Computed values

Task: estimate the ωB97M-V/SMD//B3LYP-D4 with no outer waters result for the aqueous equilibrium [Au(NO3)(H2O)] + NO3⁻ ⇌ [Au(NO3)2]⁻ + H2O (ligand, in any protonation state: nitrate) (remark: this method missed its lab check; the method's mean absolute error on like measurements is 9.3 log units).
Answer: log stability constant (log₁₀ K) at 25 °C 1.1 and ΔG° of reaction at 25 °C -6.5 kJ/mol

Task: estimate the DLPNO-CCSD(T)/CBS//B3LYP-D4 plus ωB97M-V/SMD solvation with no outer waters result for the aqueous equilibrium [In(H2O)6]³⁺ + C3H6NO2⁻ ⇌ [In(C3H7NO2)(OH)(H2O)4]²⁺ + H2O (ligand, in any protonation state: L-alaninate) (remark: the same calculation in ωB97M-V/SMD missed its lab check; the method's mean absolute error on like measurements is 9.5 log units).
Answer: log stability constant (log₁₀ K) at 25 °C 19.7

Task: estimate the PBE0-D3(BJ)/SMD//B3LYP-D4 with 12 explicit outer waters result for the complexation equilibrium [Cu(H2O)6]²⁺ + C5H10NO2S⁻ ⇌ [Cu(C5H10NO2S)(H2O)3]⁺ + 3 H2O in water (ligand, in any protonation state: L-methioninate) (remark: the same calculation in ωB97M-V/SMD missed its lab check; the method's mean absolute error on like measurements is 3.3 log units).
Answer: log stability constant (log₁₀ K) at 25 °C 14.0

Q: What does ωB97M-V/SMD//B3LYP-D4 with 12 explicit outer waters plus a DLPNO-CCSD(T) correction found without them give for the aqueous equilibrium [HfF4(H2O)4] + F⁻ ⇌ [HfF5(H2O)2]⁻ + 2 H2O (remark: the same calculation in ωB97M-V/SMD missed its lab check; the method's mean absolute error on like measurements is 2.3 log units)?
A: The log stability constant (log₁₀ K) at 25 °C is 7.6.

Task: estimate the LC-ωPBE-D3(BJ)/SMD//B3LYP-D4 with no outer waters result for the displacement of H2O from [Rh(H2O)6]³⁺ by NH2OH to form [Rh(NH2OH)(H2O)5]³⁺ in aqueous solution (ligand, in any protonation state: hydroxylamine) (remark: the same calculation in ωB97M-V/SMD missed its lab check; the method's mean absolute error on like measurements is 10.4 log units).
Answer: log stability constant (log₁₀ K) at 25 °C 12.9